{"formula": "Al3As2Sb", "sg": "Imm2", "xc": "PBEsol", "unit-cell parameter a [Å]": 4.132, "lattice parameter b [Å]": 12.38, "c [Å]": 5.832, "mass density [g/cc]": 3.923, "average distance from each atom to its closest neighbor [Å]": 2.492, "minimum nearest-neighbour distance [Å]": 2.465}
{"formula": "WMoSi4", "sg": "P21/m", "xc": "PBEsol", "unit-cell parameter a [Å]": 4.521, "lattice parameter b [Å]": 4.528, "c [Å]": 7.836, "mass density [g/cc]": 8.119, "average distance from each atom to its closest neighbor [Å]": 2.591, "β angle of the conventional unit cell [°]": 90.08}
{"formula": "ordered Ge1.5Si1.5N4", "sg": "Pm", "xc": "PBEsol", "unit-cell parameter a [Å]": 7.821, "lattice parameter b [Å]": 2.994, "c [Å]": 7.828}
{"formula": "GaAl2N3", "sg": "Cmc21", "case": "Si substituting for Ga, 1 in 4", "xc": "PBEsol", "unit-cell parameter a [Å]": 3.136, "lattice parameter b [Å]": 16.18, "c [Å]": 5.075, "average bond length at the dopant site (4 nearest neighbors) [Å]": 1.777, "change in cell volume per atom [%]": -0.275}
{"formula": "cubic Laves phase Ir2Y", "case": "Cu_Ir, 1 in 16", "xc": "r2SCAN", "unit-cell parameter a [Å]": 7.533, "average bond length at the dopant site (6 nearest neighbors) [Å]": 2.633, "change in cell volume per atom [%]": -0.625}
{"formula": "Hf5C4N", "sg": "R-3m", "xc": "r2SCAN", "unit-cell parameter a [Å]": 3.265, "c [Å]": 39.90}
{"formula": "ordered AlP0.4As0.6", "sg": "R3m", "case": "Pb_Al (site 3 of 5), 1 in 15", "xc": "r2SCAN", "unit-cell parameter a [Å]": 3.991, "c [Å]": 48.86, "average bond length at the dopant site (4 nearest neighbors) [Å]": 2.733, "change in cell volume per atom [%]": 2.688}
{"formula": "ReMoW2S8", "sg": "Pmm2", "xc": "PBE+D3(BJ)", "unit-cell parameter a [Å]": 3.138, "lattice parameter b [Å]": 12.11, "c [Å]": 5.461}